DFT results

La4CSeS2 (P2/m) by r2SCAN meta-GGA => density ρ 5.806 g/cm^3, average nearest-neighbor distance ⟨d_NN⟩ 2.849 angstrom, lattice parameter along the a axis 7.166 angstrom, b-axis lattice constant 4.112 angstrom, unit cell dimension c 7.295 angstrom, lattice angle β of the conventional cell 109.0 °
orthorhombic sulfurous anhydride (P2_12_12_1, no. 19) by r2SCAN+D3(BJ) (remark: doubtful) => lattice parameter along the a axis 4.231 angstrom, b-axis lattice constant 5.695 angstrom, unit cell dimension c 8.568 angstrom
rhombohedral Ti3Nb3Au2 (R32, no. 155) by DFT (PBEsol) => stiffness matrix element C33 267.6 GPa, stiffness matrix element C44 100.2 GPa, VRH Poisson's ratio 0.295, longitudinal sound speed in the polycrystalline material 5.377 km/s, transverse elastic wave velocity in the polycrystal 2.901 km/s, Debye temperature from elastic constants 377.5 K
tetragonal Cs5CuO2Te (P4/mmm, no. 123) by GAM => stiffness matrix element C33 23.60 GPa, stiffness matrix element C44 5.41 GPa, VRH Poisson's ratio 0.324, longitudinal sound speed in the polycrystalline material 2.472 km/s, transverse elastic wave velocity in the polycrystal 1.262 km/s, Debye temperature from elastic constants 121.9 K
hexagonal ScAl2N3 (P-6m2, no. 187) by MACE-MPA-0 (machine-learned potential) => volume per atom 11.1 Å3/atom
Ni3In (Pm-3m), +1% uniaxial strain along [110] by r2SCAN meta-GGA => density ρ 9.509 g/cm^3, average nearest-neighbor distance ⟨d_NN⟩ 2.614 angstrom, shortest bond length from Ni to its first coordination sphere 2.614 angstrom, longest Ni bond length in the first coordination shell 2.642 angstrom, strain averaged over the two transverse directions -0.302 %
tetragonal ordered Mg0.5Cd0.5Sc4Zr (I4/mmm, no. 139), -0.8% isotropic strain within the (110) plane by HISS => volume per atom 23.9 Å3/atom
orthorhombic IrNiGeSi (Pmc2_1, no. 26) by DFT (PBEsol) (remark: without LO-TO splitting) => highest phonon wavenumber at q = 0 (without LO–TO splitting) 399 cm⁻¹
Zn4TaNbN6 (C2) by HSE06 hybrid DFT => K_0 165 GPa
orthorhombic Nb3V2 (Fmmm, no. 69) by DFT (PBEsol) => electronic DOS in a window of about ±0.4 eV centered on the Fermi energy 1.500 states/eV per atom, highest zone-center phonon frequency of the computed cell 236.8 cm⁻¹
tetragonal KAuSe2 (P4/mbm, no. 127), ε_biax = -3% in the (100) plane, all other strains zero by r2SCAN meta-GGA => average nearest-neighbor distance ⟨d_NN⟩ 2.701 angstrom, shortest bond length from K to its first coordination sphere 3.379 angstrom, longest K bond length in the first coordination shell 3.889 angstrom
cubic SrY2Se4 (Fd-3m, no. 227) by r2SCAN meta-GGA => E_form -2.20 eV/atom
orthorhombic SrAg2PbS4 (I222, no. 23), lattice fixed to that of SrAg2GeS4 by MGGAC => electronic DOS in a window of about ±0.2 eV centered on the Fermi energy 0.376 states/eV per atom
tetragonal MnV3P2 (I4mm, no. 107) by PET-OMat-S (machine-learned potential) => stiffness matrix element C44 91.93 GPa, VRH Poisson's ratio 0.309
orthorhombic RuPt (Pmma, no. 51) by DFT (PBEsol) => volume per atom 14.2 Å3/atom
monoclinic ZrWSe2Te2 (P2/m, no. 10) by M06-SX => calculated E_g 0.00 eV